crystal; symmetry; case; functional; remark; result
MnNSiY; -; (100) thin film, roughly 7 angstroms thick, using the ordered phase's crystallographic axes, outermost manganese atoms replaced by nickel; LDA; -; "density of states within about 0.2 eV of the Fermi level 0.377 states/eV per atom; spin polarisation near the Fermi level 13.38 %; largest spin moment on one atom 1.690 μB"
L12 PtNi3; Pm-3m; (311) surface, 4.3 Å film; HISS; -; "density of states within about 0.2 eV of the Fermi level 0.244 states/eV per atom; spin polarisation near the Fermi level 2.77 %; largest spin moment on one atom 1.067 μB"
CaCoIrSi2 (100) surface; I-4m2; 7.9 Å slab; r²SCAN; -; density of states within about 0.2 eV of the Fermi level 0.489 states/eV per atom
AgMoPt2 (110) surface; P4/mmm; 3.9 Å slab; r2SCAN+SOC; doubtful; density of states within about 0.2 eV of the Fermi level 0.922 states/eV per atom
SrCu3; P63/mmc; (10-10) surface, 10.8 Å film; GGA-PBEsol; doubtful; density of states within about 0.2 eV of the Fermi level 0.491 states/eV per atom
ZrMoTe4; Cm; sheet, 2 layers; r²SCAN; doubtful: the average over energy may be far from the value at the Fermi level itself, and can even change the other way; density of states within about 0.2 eV of the Fermi level 0.523 states/eV per atom
La3Y2 (0001) surface; R-3m; 14.6 Å slab; HSE; -; density of states within about 0.2 eV of the Fermi level 0.956 states/eV per atom
Y2IrNi; P21/m; -; vdW-DF; -; density of states within about 0.2 eV of the Fermi level 0.602 states/eV per atom
Ga3Mg2Ni (010) surface; Cmcm; 4.2 Å slab; r²SCAN; doubtful; density of states within about 0.2 eV of the Fermi level 0.519 states/eV per atom
Sb2Sc3Te; -; (010) thin film, ≈12-Å-thick layer, film plane {110} in the underlying cubic frame; optB88-vdW; -; density of states within about 0.2 eV of the Fermi level 0.676 states/eV per atom
AlBaPdZn; R3m; -; r2SCAN+SOC; -; "density of states within about 0.2 eV of the Fermi level 0.639 states/eV per atom; mean Fermi velocity 5.244 10⁵ m/s"
AgO4S (100) surface; I-4; 8.8 Å slab; MS-PBEl; -; density of states within about 0.2 eV of the Fermi level 0.611 states/eV per atom
orthorhombic GeMnNi (010) surface; Pnma; 3.6 Å slab; r²SCAN; -; "density of states within about 0.2 eV of the Fermi level 0.467 states/eV per atom; spin polarisation near the Fermi level -10.21 %; largest spin moment on one atom 4.052 μB"
Pd3Ta (001) surface; Pmmn; 9.7 Å slab; r2SCAN+SOC; -; density of states within about 0.2 eV of the Fermi level 0.557 states/eV per atom
GaIrSc (10-10) surface; P-62m; 12.1 Å slab; vdW-DF-C09; -; density of states within about 0.2 eV of the Fermi level 0.678 states/eV per atom
Ga3Y2Zn; P3m1; -; BEEF-vdW; -; density of states within about 0.2 eV of the Fermi level 0.502 states/eV per atom
C3NbTaTi2; R3m; -; BLYP; -; density of states within about 0.2 eV of the Fermi level 0.546 states/eV per atom
CuNi2Ru (110) surface; P4/mmm; 5.4 Å slab; r²SCAN; -; density of states within about 0.2 eV of the Fermi level 1.247 states/eV per atom
Ca2Mg3Y (110) surface; P4/mmm; 8.1 Å slab; GGA-PBEsol; -; density of states within about 0.2 eV of the Fermi level 1.237 states/eV per atom
AgGa2PtSr; P4/nmm; -; HSE12s; -; density of states within about 0.2 eV of the Fermi level 0.459 states/eV per atom
SnTi3; -; (110) thin film, ~10 Å thick, outermost Sn replaced by In; LDA; -; "density of states within about 0.2 eV of the Fermi level 1.467 states/eV per atom; spin polarisation near the Fermi level 5.95 %; largest spin moment on one atom 0.485 μB"
CuNiSb2 (11-20) surface; P-3m1; 14.2 Å slab; r²SCAN; -; density of states within about 0.2 eV of the Fermi level 0.414 states/eV per atom
CoGa2Ru (110) surface; Fm-3m; 4.1 Å slab; HSE; -; "density of states within about 0.2 eV of the Fermi level 0.268 states/eV per atom; spin polarisation near the Fermi level -13.05 %; largest spin moment on one atom 2.018 μB"
NiSe; P-3m1; -; LDA; -; "density of states within about 0.2 eV of the Fermi level 0.851 states/eV per atom; mean Fermi velocity 3.601 10⁵ m/s"